Pt2CsFr3H4 (Amm2), +3% biaxial strain in the (100) plane, other dimensions held; r2SCAN; strain-induced change in total energy 4.810 meV/atom; mean in-plane stress σ_∥ (positive = tensile) 0.854 GPa
CdTlFBr2 (P21/m), +1% biaxial strain in the (001) plane, other dimensions held; r2SCAN+rVV10; strain-induced change in total energy 0.833 meV/atom; mean in-plane stress σ_∥ (positive = tensile) 0.490 GPa
α-HgS, +0.8% biaxial strain in the (11-20) plane; r2SCAN+D4+SOC; strain-induced change in total energy 0.443 meV/atom; mean in-plane stress σ_∥ (positive = tensile) 0.363 GPa
CaGe2O5 (P-1), -1% biaxial strain in the (100) plane; PBEsol; strain-induced change in total energy 2.038 meV/atom; mean in-plane stress σ_∥ (positive = tensile) -2.897 GPa
Ag2Ba2S2Se (C2/m), +1.5% biaxial strain in the (001) plane; LDA; strain-induced change in total energy 3.930 meV/atom; mean in-plane stress σ_∥ (positive = tensile) 1.543 GPa
GeSi3 (Pmmn), +1.5% biaxial strain in the (001) plane; LDA; strain-induced change in total energy 4.482 meV/atom; mean in-plane stress σ_∥ (positive = tensile) 2.345 GPa
SnZrTiS6 (Cm), -1.6% biaxial strain in the (001) plane; r2SCAN+D3(BJ); strain-induced change in total energy 3.444 meV/atom; mean in-plane stress σ_∥ (positive = tensile) -1.618 GPa
NbP2 (C2/m), +1.2% uniaxial strain along [010]; optB88-vdW; strain-induced change in total energy 1.542 meV/atom; σ (uniaxial, tension positive) 2.459 GPa
ZnMgS2 (Pna21), +1% biaxial strain in the (001) plane, other dimensions held; r2SCAN; strain-induced change in total energy 2.071 meV/atom; mean in-plane stress σ_∥ (positive = tensile) 1.535 GPa
zinc-blende BeO, +2% biaxial strain in the (110) plane, other dimensions held; MS2; strain-induced change in total energy 8.897 meV/atom; mean in-plane stress σ_∥ (positive = tensile) 10.72 GPa
TlAgSe (Pnma), -0.8% biaxial strain in the (010) plane; PET-OMAD-S (machine-learned potential); strain-induced change in total energy 0.449 meV/atom; mean in-plane stress σ_∥ (positive = tensile) -0.364 GPa
wurtzite InP (P63mc), +3% shear strain between [11-20] and [0001]; PET-OMAD-S (machine-learned potential); strain-induced change in total energy 1.941 meV/atom; tangential stress 0.803 GPa